Computed values

| Crystal | Case | Theory | Remark | log10 θeq of the intact molecule at 250 °C, neglecting reactions |
|---|---|---|---|---|
| amorphous SiO2 surface with an OH density of 4.1 nm⁻² | tricarbonyl(trimethylenemethane)ruthenium adsorbed on a full inhibitor layer of methanesulfonic acid (bound by MeSO3H + OH* → CH3SO3* + H2O; 3.4 per nm²), cell footprint 1.45 nm², gas pressure set to 10 Pa | transition-state theory on r²SCAN+rVV10 | not checked against measurements; one patch of a glass that a learned potential made; the slab has a lower form; with estimated vibrations | -8.0 |